hexagonal Ir2La3RhSn3 in P-62m by r2SCAN -> Rh–Sn nearest-neighbor distance 2.81 Å, Ir–Sn nearest-neighbor distance 2.89 Å, La–Ir nearest-neighbor distance 3.10 Å